Calculated properties

compound & space group & case & functional & ionization energy [eV] \\
\hline
ordered NaLiTe$_{0.5}$Se$_{0.5}$(11$\bar{2}$0) & R3m & film 4.7 angstroms in thickness & PBEsol+D3(BJ) & 4.40 \\
InS & P63/mmc & sheet, 4 layers & PBE+D3(BJ) & 5.90 \\
Zn$_{2}$MgCd$_{3}$O$_{6}$(10$\bar{1}$0) & P31m & film 15.2 angstroms in thickness & r2SCAN meta-GGA & 5.82 \\
Al$_{3}$BN$_{4}$ & - & two-dimensional (2D) nanosheet & r2SCAN meta-GGA & 5.58 \\